Crystal & System & Functional & Remark & Energy relative to the bulk hexagonal (P-3m1) phase and free H2O at 0 K [meV per cation] \\
\hline
free-standing (01-11) film of 6 cation layers cut from hexagonal (P-3m1) La2O3 & indexed using lattice parameters 3.9, 3.9 and 6.1 Å, 2×1 simulation cell, 1 H$_2$O per 55 Å² added to each of the two surfaces & PBEsol on r²SCAN+rVV10 geometries & not checked against measurements & 73.8 \\